DFT results

- ReFe2Si in Fm-3m: r2SCAN electronic DOS in a window of about ±0.2 eV centered on the Fermi energy 0.676 states/eV per atom, mean Fermi velocity ⟨vF⟩ 3.004 10⁵ m/s, electron spin polarization in an energy window around EF 59.57 %, largest atomic spin magnetic moment 1.387 μB
- K2AgBr7 in I4/mmm: r2SCAN volume 35.5 Å³ per atom
- SrAg3 in Pmmn: SOGGA calculated band-gap energy 0.00 eV
- AgAu3Sn in C2/c: BEEF-vdW electronic DOS in a window of about ±0.2 eV centered on the Fermi energy 0.322 states/eV per atom
- Al5As4Sb in I-4: HSE06 Debye temperature (elastic) 377.9 K
- Sc5PdIn4 in P4/mmm, on the lattice of Sc5PdGe4: PBEsol electronic DOS in a window of about ±0.2 eV centered on the Fermi energy 0.729 states/eV per atom
- Rb2SiSb2 in Ibam, biaxial ε∥ = +0.5%, (010) plane: r2SCAN+D3(BJ)-ATM E(ε) − E(0) 0.301 meV per atom, mean in-plane stress σ∥ (positive = tensile) 0.247 GPa
- KAgO2 in Pmmm, biaxial ε∥ = -2%, (001) plane: r2SCAN effective mass of electrons 0.75 m0
- wolframite-type NiMoO4, at a pressure of 20 GPa: PBEsol+DMFT largest local d moment surviving at long times in the paramagnet 1.776 μB, max. instantaneous d moment 1.846 μB
- Tl2Cu2HfSe4 in C2/m: PBEsol formation energy per atom -0.64 eV atom⁻¹
- Cd4Bi2O in I4/mmm: PBEsol volume 23.0 Å³ per atom
- TiO2(B) in C2/m, +6.75% shear strain between [001] and [010]: HSE06 calculated band-gap energy 4.40 eV; vs measured: TiO2 (TiO2 (B), C2/m): band gap 3.0 eV (n-type)
- BiSbSe2Te in R-3m: mBEEF (remark: doubtful: it includes the strain energy of another functional's geometry) formation energy per atom -0.18 eV atom⁻¹
- Fe2InSe2 in I4/mmm: PBEsol electronic DOS in a window of about ±0.2 eV centered on the Fermi energy 0.582 states/eV per atom, electron spin polarization in an energy window around EF 9.13 %, largest atomic spin magnetic moment 2.552 μB, E_MAE (easy axis > 0) 0.125 meV per atom, magnetocrystalline anisotropy constant K (K > 0 for an easy axis) 1.054 MJ/m³, orbital magnetic moment of the most magnetic element 0.077 μB
- Cd7In3O2 in Cmmm: PBEsol volume 21.1 Å³ per atom
- Sn2ZnN in P63/mmc: r2SCAN density 7.328 g cm⁻³, average nearest-neighbor distance 2.552 Å, cell length a 3.411 Å, lattice constant c 14.25 Å, average Sn-site bond length (3 nearest neighbors) 2.435 Å
- D03 Mn3Ga, biaxial ε∥ = +3%, (111) plane: r2SCAN-L total magnetic moment per atom 0.00 μB per atom; vs measured: Mn3Ga (cubic D0_3, Fm-3m): saturation moment per atom 0.133 μB (film, 300 K, on V-buffered MgO, possible atomic disorder)
- In8As7Sb in R3, uniaxially strained by +1.5% along [11-20]: PBEsol volume 26.4 Å³ per atom
- CdB2GeO6 in R-3: PBEsol (remark: doubtful) hole effective mass (harmonic mean over directions) 1.641 m0
- Ag6Pd2Sn3Sb in Pmm2: HSE06 electronic DOS in a window of about ±0.4 eV centered on the Fermi energy 0.355 states/eV per atom
- Li3LaAs2 in P-3m1: GW (G0W0 from HSE06) strong-absorption edge at α = 10 × 10⁴ cm⁻¹ 1.728 eV, spectral reflectance at 589 nm 35.06 %, 589 nm refractive index 3.675, 589 nm extinction coefficient 0.882, 193 nm refractive index 1.748, 193 nm extinction coefficient 2.339
- HfTiNb2Se2Te6 in P1: r2SCAN+D3(BJ)-ATM (remark: doubtful: it includes the strain energy of another functional's geometry) formation energy per atom -0.79 eV atom⁻¹
- Sr2NiH4 in I4/mmm: SCAN+rVV10 effective mass of electrons 0.31 m0
- Zr2Al2C3 in C2/m: MACE-MPA-0 (machine-learned potential) Voigt–Reuss–Hill shear modulus 108.4 GPa, polycrystalline Young's modulus (Hill) 269.6 GPa, νH 0.244, polycrystalline longitudinal sound velocity 8.055 km/s, transverse sound velocity vt of the polycrystalline aggregate 4.688 km/s, Debye temperature (elastic) 656.7 K